Calculated properties

GGA-PBE predicts that an Au7K4Ge2(01-15) slab (R-3m, #166) has a work function Φ of 3.1 eV.

GGA-PBE predicts that the (010) surface of BaTh2RhIr2 (Cmcm) has a work function Φ of 1.9 eV.

r²SCAN predicts that a tetragonal dimolybdenum nitride(105) slab has a work function Φ of 3.8 eV. Experimentally, Mo2N (phase not stated) has a work function of 5.33 eV.

r²SCAN gives a GaAcGe(11-20) slab (P-6m2, #187) a work function Φ of 3.5 eV.

r²SCAN predicts that the (001) surface of KRh2Ge2 (I4/mmm) has a work function Φ of 1.5 eV.

GGA-PBE predicts that a Rh2LaAs2(101) slab (P4/nmm, #129) has a work function Φ of 3.0 eV.

r²SCAN gives a CdPd2Yb2(100) slab (P4/mbm, #127) a work function Φ of 3.6 eV.

r²SCAN gives a L13 CuPt3(201) slab a work function Φ of 5.5 eV.

GGA-PBE gives an InHgAs2(101) slab (I-42d, #122) a work function Φ of 4.6 eV.

r²SCAN gives the (101) surface of Hf2Si (I4/mcm) a work function Φ of 3.4 eV.

r²SCAN gives the (11-20) surface of PrPd2H2 (P6/mmm) a work function Φ of 3.7 eV.

GGA-PBE gives a Th3Si2(201) slab (P4/mbm, #127) a work function Φ of 3.3 eV.